Simulation summary

According to HISS, V_O + 2 H near the a-HfO2/a-InGaZn4O7 interface (0.9 Å from interface 2 on the amorphous InGaZn4O7 side) (remark: one site in one model; shallow levels aren't counted; the passivant doesn't stay bonded at the defect; a nearby site is lower; a lower state of another sort isn't counted; includes a wider rearrangement of the stack) has a stable charge state at the VBM of amorphous InGaZn4O7 of 4 e and a q at E_F = E_CBM of amorphous InGaZn4O7 of 2 e.
According to r²SCAN, an In atom (bonded to 6 O; 3.09 Å from the defect) at interstitial H (charge -1; as a hydroxyl; nearest metals In at 2.4 Å, In at 2.5 Å, In at 2.6 Å, Ga at 2.9 Å and In at 2.9 Å) in amorphous In-Ga-O with In:Ga = 3:1 (remark: such values missed their lab check, which had only other elements; a learned potential made the glass; it may ionize in a larger cell; metals trap two of the electrons, and in HSE06 such forms are almost never as stable as charge +1) has a nuclear quadrupole interaction constant C_Q(¹¹⁵In) of -433 MHz and an EFG asymmetry parameter η of 0.47.
At the transition-state theory on r²SCAN+rVV10 level, the reaction GeH3* → GeH2* + H* (decomposition of an adsorbed fragment; the group's H moves to a surface Si atom that is three or more bonds from its site, and its Ge atom bonds to a surface Si atom that is bonded to its site) at the two atoms of one dimer (Si-GeH3 and Si-H) on otherwise clean Si(001)-2×1, with one C atom in the nearest like top site that isn't bonded to the site (2.36 nm² cell) (remark: this method missed its lab check on barriers; a bare dimer is flat rather than buckled in some state; a higher saddle may lie on the way; a spin crossing wasn't calculated; a structure isn't fully relaxed) shows a decadic logarithm of the kinetic constant for passing over the barrier, k in s⁻¹, at 400 °C of 7.0, a decadic logarithm of the kinetic constant for passing over the barrier, k in s⁻¹, at 600 °C of 8.2, a decadic logarithm of the kinetic constant for passing over the barrier, k in s⁻¹, at 800 °C of 9.0 and a decadic logarithm of the kinetic constant for passing over the barrier, k in s⁻¹, at 1000 °C of 9.5.
At the ωB97M-V/SMD//B3LYP-D4 level, OH⁻ attack on a Si(OH)2F-OSi(OH)3 cluster representing SiO2 with Si–O bond rupture in aqueous medium (1 further explicit water, etchant at 1 mol/L, associative path) (remark: this method missed its lab check; with so few waters the separated reactants lie too high, so the etchant seems too reactive) shows a ΔG‡ at 25 °C (maximum rise in G from the reactants or any prior minimum) of 39.4 kJ/mol and a per-bond log10 TST rate (rate in s⁻¹) for 1 M etchant at T = 25 °C of 5.9.
According to r²SCAN+rVV10 with HSE06 band edges, titanium in an interstitial position (Ti(i)) in rhombohedral moly disulfide (remark: a lower state may be missing) has a highest stable charge q of 2 e.
At the ωB97X-D3(BJ) level, gaseous Ir(CO)2⁻ (singlet, anion of: dicarbonyliridium) shows a center–ligand internuclear distance R(Ir–C) of 1.829 Å and a ∠C–Ir–C of 128 degrees.
According to rev-vdW-DF2//r²SCAN+rVV10, the etch step (*Si)3SiF + NH3(g) → (*Si)3Si(NH2) + HF(g) (NH3 replacing F) on Si(111) surface with each topmost Si atom bonded to one F atom (simulation box with 1.15 nm² in-plane area) (remark: r2SCAN+rVV10 missed its lab check on barriers) has a ΔE‡ relative to the adsorbed reactants of 0.53 eV, an E_TS (relative to separated reactants) of 0.12 eV, an activation energy E_a of the reverse reaction from an intermediate of 0.36 eV and an overall reaction barrier, taken as the greatest climb from any state to a later one on the energy profile including desorption of 0.87 eV.
At the CCSD(T)//ωB97X-D3(BJ) level, RuH(CO)3 → RuH(CO)2 + CO (gas phase) (remark: not checked against measurements) shows a bond dissociation energy (BDE) at 0 K of 1.56 eV.
At the CCSD(T)//ωB97X-D3(BJ) level, gaseous SnMe4 (name: tetramethyltin) (remark: not checked against measurements) shows a vertical IE of 9.71 eV and a first adiabatic ionization energy of 8.70 eV.
At the LAK + Boltzmann transport with a constant relaxation time level, cubic Li2MgTl (Fm-3m) (cell and coordinates from the r²SCAN meta-GGA) (remark: the same calculation in r2SCAN missed its lab check on Hall coefficients for a constant mean free path) shows an ordinary Hall coefficient R_0 in the weak-field limit at 295 K (negative for electron-like carriers) of 0.717 ×10⁻¹⁰ m³/C.
According to r²SCAN, cubic Au (gold) (Fm-3m) (tensile loading in the [111] direction, uniaxial stress state) has a transverse strain perpendicular to the loading direction and to [1-10] at 1% tensile strain of -0.4 %, a transverse strain perpendicular to the loading direction and to [1-10] at 2.5% tensile strain of -1.0 % and a transverse strain perpendicular to the loading direction and to [1-10] at 5% tensile strain of -1.8 %.
At the r²SCAN+rVV10//rev-vdW-DF2 level, RuHCl(CO)3* → RuCl(CO)3* + H* on Ru(0001) (remark: this method puts whole depositions too far uphill; a ligand is bound by another atom than usual) shows a reaction energy with each species adsorbed separately of -0.61 eV.